As measured, InGaO3 (β-Ga2O3 type, C2/m) has a band gap of 3.3 eV (approximate). Within GW (G₀W₀@r2SCAN), hexagonal InGaO$_3$ is found to have a calculated least direct gap of 3.94 eV, a quasiparticle weight at valence top of 0.77, a quasiparticle weight at conduction bottom of 0.84, a calculated band gap with spin-orbit coupling of 3.64 eV and a calculated least direct gap with spin-orbit coupling of 3.94 eV.
cubic PbZrO3 in Pm-3m was studied in DFT-HSE06, where its calculated least direct gap equals 3.48 eV, its calculated band gap with spin-orbit coupling equals 3.10 eV and its calculated least direct gap with spin-orbit coupling equals 3.10 eV.
Cd1 Mg1 Se2 in R3m was studied in DFT-HSE06, where its calculated least direct gap equals 2.31 eV, its calculated band gap with spin-orbit coupling equals 2.17 eV and its calculated least direct gap with spin-orbit coupling equals 2.17 eV.
Ba1 Cu1 Sb1 Se3 in P2$_1$/m was studied in r2SCAN+rVV10, where its calculated least direct gap equals 0.77 eV and its calculated band gap with spin-orbit coupling equals 0.65 eV.
C6 Cs2 Fe1 N6 Yb1 in Fm$\bar{3}$m was studied in DFT-HSE06, where its calculated least direct gap equals 2.60 eV, its calculated band gap with spin-orbit coupling equals 1.97 eV and its calculated least direct gap with spin-orbit coupling equals 2.00 eV.
Within DFT-HSE06, wolframite-type zinc tungsten oxide is found to have a calculated least direct gap of 4.44 eV, a calculated band gap with spin-orbit coupling of 4.41 eV and a calculated least direct gap with spin-orbit coupling of 4.44 eV.
Within DFT-HSE06, S6 Ta3 Ti1 in P6$_3$22 is found to have a calculated least direct gap of 0.48 eV.
Br2 Cl1 Cu1 K2 in Cmcm was studied in r2SCAN+rVV10, where its calculated least direct gap equals 2.00 eV.
RbAg2SbSe4 in I-42m was studied in r2SCAN+rVV10, where its calculated least direct gap equals 0.74 eV and its calculated band gap with spin-orbit coupling equals 0.16 eV.
Within DFT-HSE06, CsMnO2 in C2/c is found to have a calculated least direct gap of 3.79 eV.
Within DFT-HSE06, C$_{24}$H$_{44}$Cu$_2$O$_{10}$ in P$\bar{1}$ is found to have a calculated least direct gap of 4.12 eV.
AgB2AsO6 in C2/c was studied in DFT-HSE06, where its calculated least direct gap equals 3.45 eV and its calculated band gap with spin-orbit coupling equals 3.39 eV.
Within DFT-HSE06, chromium(III) metaphosphate in Cc is found to have a calculated least direct gap of 5.26 eV.
Ca1 Hg1 O8 S2 in P$\bar{3}$m1 was studied in DFT-HSE06, where its calculated least direct gap equals 4.36 eV, its calculated band gap with spin-orbit coupling equals 4.15 eV and its calculated least direct gap with spin-orbit coupling equals 4.37 eV.
Within DFT-HSE06, Cr1 F6 Mn1 Rb1 in P312 is found to have a calculated least direct gap of 5.07 eV.
Gd2GeI2 in P-3m1 was studied in DFT-HSE06, where its calculated least direct gap equals 0.50 eV and its calculated band gap with spin-orbit coupling equals 0.42 eV.